Computed values

With r2SCAN, we obtain for the (0 1 -2) face of ZnVO3 (zinc vanadium oxide) [P-1] (top layer 2 O, then ZnV, 2 O and VO2, from the bulk band edges) an ionization potential (IP) of 5.33 eV.
Calculations on the (1 0 0) B-gadolinium sesquioxide surface (top layer O, then Gd, from the bulk band edges) with HSE06 yield an ionization potential (IP) of 6.10 eV.